1. a shorted capacitor of tetragonal (P4mm) BaTiO3 (001) between Pt(001) electrodes, 25 cation planes thick, ending in BaO, fcc Pt strained to fit the film, abrupt single-domain model, planes counted from the interface that the polarization points away from: r2SCAN+rVV10 (remark: not checked against measurements) Fermi-level density of states of cation layer 7 8.3e-07 per eV per cation, Fermi-level density of states of cation layer 8 8.9e-06 per eV per cation, Fermi-level density of states of cation layer 9 5.7e-08 per eV per cation, Fermi-level density of states of cation layer 10 6.2e-07 per eV per cation, Fermi-level density of states of cation layer 11 4e-09 per eV per cation, Fermi-level density of states of cation layer 12 4.8e-08 per eV per cation